Computed values

According to DFT (PBEsol), Ba₂CdWO₆ (Fm3̄m) (on the lattice of Ba2MnWO6) has a lowest q = 0 optical phonon frequency ν_opt (minus sign if imaginary) of -125.7 cm⁻¹.

At the DFT (r2SCAN) level, Rb₂MgHgF₆ (Fm3̄m) shows an arithmetic mean of the Voigt and Reuss shear moduli of 27.06 GPa, a Hill-averaged Young's modulus of 71.83 GPa, an elastic stiffness constant C11 of 115.0 GPa, an elastic stiffness constant C12 of 46.56 GPa and an elastic stiffness constant C44 of 23.10 GPa.

According to DFT (r2SCAN), TaPd₅Zn₄ (P4/mmm) has an incompressibility of 171 GPa.

At the hybrid DFT (HSE06) level, Zr₂CoAs₂ (P6₃/mmc) shows a net magnetization of 0.20 Bohr magnetons per atom.